Compound	Symmetry	Theory	Electron density of states mass [m_e]	Effective density of conduction states at 300 K [per cm³]	Distance to the next conduction band [eV]	Hole mass [m_e]	Hole density of states mass [m_e]	Effective density of valence states at 300 K [per cm³]
TiP₂O₇	P2₁	r²SCAN	4.9	2.7e+20	0.02	8.3	10	8.2e+20